DFT results

1. bare Cu(111), reaction RuO4 → RuO3* + O* at a full inhibitor layer of butylphosphonic acid (bound by BuPO3H2 → PC4H10O3* + ½ H2; 5.4 per nm²), 1.48 nm² cell: optB88-vdW//r2SCAN+rVV10 (remark: not checked against measurements; a higher saddle may lie on the way; from a constrained structure, not a true saddle; the adsorbed precursor is ionized, so this holds only at about one per cell; the inhibitors move aside, over an unknown barrier) activation energy from the adsorbed state 2.52 eV
2. α-cristobalite SiO2(101) with 4.9 single silanols per nm², reaction O-TaCl4* + BH3 → O-TaHCl3* + BH2Cl (ligand swap with a co-reactant; following O-H* + TaCl5 → O-TaCl4* + HCl; the grafted Ta is bonded to one O and one OH of the surface), 1.63 nm² cell: HSE06-D3(BJ)//r2SCAN+rVV10 (remark: not checked against measurements; the saddle may be that of another motion) activation barrier relative to the adsorbed state 1.04 eV, energy of the transition state above the separated reactants 0.11 eV, activation energy of the reverse reaction starting from the adsorbed products 0.45 eV, max(E_j − E_i) over all states i and later states j of the reaction path, including the desorbed state 1.30 eV
3. clean (2×1)-reconstructed Si0.5Ge0.5(001), reaction PH3(g) → PH2* + H* (dissociative adsorption) at the two atoms of one dimer (bare Si and bare Si), 2.46 nm² slab cell: HSE06-D3(BJ)//r2SCAN+rVV10 (remark: r2SCAN+rVV10 missed its lab check on barriers; one random arrangement of the alloy) activation barrier relative to the adsorbed state 0.92 eV, energy of the transition state above the separated reactants -0.56 eV, ΔE‡_rev 1.79 eV
4. H/Ge(100)-(2×1) with H-Ge-Ge-H dimers, etch step (*Ge)2(*GeH)GeH + HCl(g) → (*Ge)2GeHCl + *GeH2 (HCl breaking the Ge-Ge dimer bond), periodic slab with a lateral area of 1.28 nm²: RPBE//r2SCAN+rVV10 (remark: r2SCAN+rVV10 missed its lab check on barriers; a lower path may exist) activation barrier relative to the adsorbed reactants 1.51 eV, ΔE_TS vs. isolated reactants 1.59 eV, backward activation energy E_a,b 1.69 eV, E_a,overall (largest value of later-state energy minus earlier-state energy) 1.59 eV
5. clean (100) surface of TiN, reaction [C6H13S]* + Ru(tmm)(CO)3 → [C6H13S]Ru(tmm)(CO)2* + CO (Ru(tmm)(CO)3 = tricarbonyl(trimethylenemethane)ruthenium) at a full inhibitor layer of hexanethiol (bound by HexSH → C6H13S* + ½ H2; 5.6 per nm²), lateral cell area: 1.78 nm²: optB88-vdW//r2SCAN+rVV10 (remark: not checked against measurements; from a constrained structure, not a true saddle; its electronic state is in doubt) activation energy from the adsorbed state 6.88 eV
6. non-crystalline HfO2 with 6.7 surface OH groups per square nanometer, reaction O-H* + HfCp(NMe2)3 → O-Hf(C5H5)(NMe2)2* + HNMe2 (HfCp(NMe2)3 = (cyclopentadienyl)tris(dimethylamido)hafnium), lateral cell area: 1.19 nm²: r2SCAN+rVV10 (remark: this method missed its lab check on barriers; a lower path may exist; includes a rearrangement of the surface; one patch of a glass that a learned potential made) activation energy from the adsorbed state 0.02 eV
7. amorphous Si3N4 with 4.3 NH2 and 4.3 NH per nm², reaction N-H* + AlEt3 → N-AlEt2* + C2H6 (AlEt3 = triethylaluminium), 1.16 nm² cell: r2SCAN+rVV10 (remark: this method missed its lab check on barriers; its edge-sharing tetrahedra may be unusually reactive; one patch of a glass that a learned potential made; the slab has a lower form) activation energy from the adsorbed state 0.95 eV, saddle-point energy relative to the isolated reactants -0.85 eV
8. amorphous Al2O3 with 7.2 OH per nm², reaction O-H* + Hf(MeCp)2Me(OMe) → O-Hf(MeCp)2(OMe)* + CH4 (Hf(MeCp)2Me(OMe) = methoxo(methyl)bis(methylcyclopentadienyl)hafnium), 2.22 nm² cell: HSE06-D3(BJ)//r2SCAN+rVV10 (remark: r2SCAN+rVV10 missed its lab check on barriers; includes a rearrangement of the surface; one patch of a glass that a learned potential made; the slab has a lower form) activation energy from the adsorbed state 0.71 eV
9. H-covered 4H-SiC(000-1) with bilayer steps, apart from the reacting sites, reaction SiH2(g) → SiH2* (addition to dangling bonds; the Si atom bridges the two sites) at an atom of a step's edge and the lower terrace's nearest (bare Si and bare C), 2.62 nm² slab cell: r2SCAN+rVV10 (remark: this method missed its lab check on barriers; no saddle was found) activation energy from the start of the reaction path 0.00 eV
10. phosphosilicate glass (P/Si molar ratio 0.125, simulated as Si32P4O74), reaction P=O + NH3 → P(NH2)-OH of one molecule with one P=O bond, at one 1.45 Å bond picked for a low transition state and for a low product, with the attacked P bonded to 4 O, and the double bond's O to 1 P: r2SCAN+rVV10 (remark: barely checked against measurements; the glass is a bond-switching model; other bonds change too; probably about 0.2 eV too low, to judge by coupled cluster on molecules; includes the molecule's move from another atom, where it may react more easily) barrier to reaction from the molecule's energetically most favourable state beside the bond 2.00 eV
11. amorphous SiOCN (hydrogen content 11 at.%, cell composition Si40O40N18C10H14), reaction Si-N + H2 → Si-H + H-N of one molecule with one Si-N bond, for the bond that gave the lowest TS in the search: rev-vdW-DF2 on r2SCAN+rVV10 geometries (remark: barely checked against measurements; the glass is a bond-switching model; probably about 0.2 eV too low, to judge by coupled cluster on molecules) barrier to reaction from the molecule's energetically most favourable state beside the bond 1.90 eV
12. non-crystalline Ta2O5 with 4.7 surface OH groups per square nanometer, reaction O-H* + Si(nPr)(OMe)3 → O-Si(nPr)(OMe)2* + MeOH (Si(nPr)(OMe)3 = trimethoxy(propyl)silane), lateral cell area: 1.27 nm²: r2SCAN+rVV10 (remark: this method missed its lab check on barriers; one patch of a glass that a learned potential made; the saddle may be that of another motion; the slab has a lower form) activation energy from the adsorbed state 1.15 eV, saddle-point energy relative to the isolated reactants -0.47 eV
13. wurtzite ZnO(0001) with a bridging hydroxyl coverage of 5.6 OH/nm², reaction O-GaEt2* + H2O → O-GaEt(OH)* + C2H6 (co-reactant's ligand exchange; following O-H* + GaEt3 → O-GaEt2* + C2H6; the grafted Ga is bonded to one O and one OH of the surface), 1.08 nm² slab cell: rev-vdW-DF2//r2SCAN+rVV10 (remark: r2SCAN+rVV10 missed its lab check on barriers; a higher saddle may lie on the way; the barrier may be largely the molecule's release from another site; the polar slab has an unscreened field; the saddle covers only a later part of the step) activation barrier relative to the adsorbed state 1.42 eV, energy of the transition state above the separated reactants 0.11 eV, activation energy of the reverse reaction starting from the adsorbed products 1.39 eV
14. x = 1.75 composition of a-SiOₓ modeled by Si40O70, reaction Si-O + NH3 → Si-NH2 + H-O of one molecule with one Si-O bond, single typical site: bond length 1.61 Å, Si under attack with 4 O neighbors, departing O with 2 Si neighbors and a bond angle of 142°: r2SCAN+rVV10 (remark: barely checked against measurements; the glass is a bond-switching model; other bonds change too; probably about 0.2 eV too low, to judge by coupled cluster on molecules; includes the molecule's move from another atom, where it may react more easily) barrier to reaction from the molecule's energetically most favourable state beside the bond 2.16 eV
15. Si(100)-2×1:Cl, with a single Cl on every dimer atom, reaction PH3 → PH2* + H* (opening one of the surface's Si-Si bonds), lateral cell area: 1.18 nm²: rev-vdW-DF2//r2SCAN+rVV10 (remark: r2SCAN+rVV10 missed its lab check on barriers) activation energy from the adsorbed state 1.71 eV, saddle-point energy relative to the isolated reactants 1.57 eV
16. amorphous WO3 with 4.1 OH per nm² (a model of tungsten's native oxide), reaction O-H* + HfI4 → O-HfI3* + HI, 1.46 nm² cell: HSE06-D3(BJ)//r2SCAN+rVV10 (remark: r2SCAN+rVV10 missed its lab check on barriers; one patch of a glass that a learned potential made) activation energy from the adsorbed state 0.72 eV, saddle-point energy relative to the isolated reactants -0.93 eV
17. AlN(0001) with 0.75 ML NH2 + 0.25 ML NH3 on the surface Al atoms, reaction Ru(C6H6)(chd) → Ru(C6H6)* + chd (Ru(C6H6)(chd) = (benzene)(1,3-cyclohexadiene)ruthenium), lateral cell area: 1.00 nm²: optB88-vdW//r2SCAN+rVV10 (remark: r2SCAN+rVV10 missed its lab check on barriers; a lower path may exist; a spin crossing wasn't calculated; the path was followed in a higher electronic state; the polar slab has an unscreened field) activation energy from the adsorbed state 2.62 eV, saddle-point energy relative to the isolated reactants 1.87 eV
18. adsorbate-free MgO(100), ligand transfer O* + CCl4 → O-CCl3* + Cl*, which hands Cl to a top Mg atom (originally bonded to 5 O), lateral cell area of 1.41 nm²: r2SCAN+rVV10 (remark: not checked against measurements; a lower path may exist; a structure isn't fully relaxed; its electronic state is in doubt; the ligand ends on another atom; the saddle may be that of another motion) activation barrier relative to the adsorbed state 1.68 eV, ΔE_TS (relative to the separated reactants) 1.16 eV, activation barrier in the reverse direction 2.66 eV, overall barrier height, max(E_j − E_i) for state j after state i 1.68 eV
19. adsorbate-free GaN(10-10), etch step *NH + HBr(g) → Br (on 1 Ga) + *NH-H (HBr splitting its H-Br bond; once the site has reacted with 1 HBr), periodic slab with a lateral area of 0.99 nm²: RPBE//r2SCAN+rVV10 (remark: not checked against measurements) activation barrier relative to the adsorbed reactants 0.65 eV, ΔE_TS vs. isolated reactants 0.56 eV, backward activation energy E_a,b 1.71 eV
20. bare C54-phase TiSi2(001), reaction MoCp2H2 → C10H11Mo* + H* (by C-H scission, with further changes of bonds; MoCp2H2 = bis(cyclopentadienyl)dihydridomolybdenum), lateral cell area: 1.57 nm²: optB88-vdW//r2SCAN+rVV10 (remark: r2SCAN+rVV10 missed its lab check on barriers; a higher saddle may lie on the way; the adsorbed molecule has a nearly broken bond; the slab has a lower form) activation energy from the adsorbed state 0.42 eV
21. Cu2O(100) with 5.6 bridging OH per nm² (a model of copper's native oxide), reaction Ru(chd)(CO)3 → Ru(chd)(CO)2* + CO (Ru(chd)(CO)3 = tricarbonyl(1,3-cyclohexadiene)ruthenium), 1.43 nm² cell: HSE06-D3(BJ)//r2SCAN+rVV10 (remark: r2SCAN+rVV10 missed its lab check on barriers) activation energy from the adsorbed state 1.52 eV, saddle-point energy relative to the isolated reactants 0.66 eV
22. monoclinic ZrO2(001) with a bridging hydroxyl coverage of 7.5 OH/nm², reaction O-H* + AlEt3 → O-AlEt2* + C2H6 (first ligand exchange), 1.07 nm² slab cell: rev-vdW-DF2//r2SCAN+rVV10 (remark: r2SCAN+rVV10 missed its lab check on barriers) activation barrier relative to the adsorbed state 0.22 eV, energy of the transition state above the separated reactants -1.32 eV, activation energy of the reverse reaction starting from the adsorbed products 1.22 eV, max(E_j − E_i) over all states i and later states j of the reaction path, including the desorbed state 0.28 eV
23. rutile SnO2(110), hydroxylated with 4.7 terminal OH/nm² and 4.7 bridging OH/nm², reaction (O)2Sn(NMe2)2* + H2O → (O)2Sn(NMe2)(OH)* + HNMe2 (co-reactant's ligand exchange; following O-H* + Sn(NMe2)4 → O-Sn(NMe2)3* + HNMe2 and then O-H* + O-Sn(NMe2)3* → (O)2Sn(NMe2)2* + HNMe2; the grafted Sn is bonded to two O of the surface), 1.29 nm² slab cell: ωB97M-V//r2SCAN+rVV10 (remark: r2SCAN+rVV10 missed its lab check on barriers; a lower path may exist; sensitive to the slab's thickness; the starting fragment isn't quite the equation's) activation barrier relative to the adsorbed state 0.68 eV, energy of the transition state above the separated reactants -0.07 eV, activation energy of the reverse reaction starting from the adsorbed products 0.99 eV, max(E_j − E_i) over all states i and later states j of the reaction path, including the desorbed state 0.99 eV
24. hydroxylated β-Ga2O3(010), with 5.8 terminal OH and 5.8 bridging OH per nm², reaction O-H* + O-Sn(NMe2)3* → (O)2Sn(NMe2)2* + HNMe2 (later ligand exchange; following O-H* + Sn(NMe2)4 → O-Sn(NMe2)3* + HNMe2; the grafted Sn is bonded to one O and one OH of the surface), 1.37 nm² cell: RPBE//r2SCAN+rVV10 (remark: r2SCAN+rVV10 missed its lab check on barriers; a higher saddle may lie on the way) activation energy from the start of the reaction path 0.24 eV, activation energy of the reverse reaction starting from the adsorbed products 0.39 eV, max(E_j − E_i) over all states i and later states j of the reaction path, including the desorbed state 0.35 eV